compound, space group, system, method, remark, result
4H-SiC, P63mc, "Er on Si's site, 4H polytype, quasi-cubic (k) Si site, charge -1", HSE06, "from a small supercell, whose images affect the defect strongly", smallest eigenvalue of the on-site force-constant matrix of Er 20.9 eV/Å²; intermediate principal value of the onsite force-constant tensor Φ_ii of the erbium atom 24.4 eV/Å²; on-site force constant of Er along the stiffest direction 24.4 eV/Å²
wurtzite zinc oxide, P6_3mc, "Er(Zn), charge state +1", r2SCAN, -, smallest eigenvalue of the on-site force-constant matrix of Er 16.9 eV/Å²; intermediate principal value of the onsite force-constant tensor Φ_ii of the erbium atom 21.9 eV/Å²; on-site force constant of Er along the stiffest direction 21.9 eV/Å²
w-aluminum nitride, -, "Er(Al), zero net charge", r2SCAN, -, smallest eigenvalue of the on-site force-constant matrix of Er 21.5 eV/Å²; intermediate principal value of the onsite force-constant tensor Φ_ii of the erbium atom 26.5 eV/Å²; on-site force constant of Er along the stiffest direction 26.5 eV/Å²
ZnInGaO4 (indium gallium zinc oxide), R3m, "Er(Ga), ordered model, charge q = 0", HSE06, -, smallest eigenvalue of the on-site force-constant matrix of Er 19.5 eV/Å²; intermediate principal value of the onsite force-constant tensor Φ_ii of the erbium atom 24.0 eV/Å²; on-site force constant of Er along the stiffest direction 24.0 eV/Å²
diamond (carbon), -, "substitutional Er atom, q = -1", PBEsol, "from a small supercell, whose images affect the defect strongly", isotropic on-site force constant of Er 39.4 eV/Å²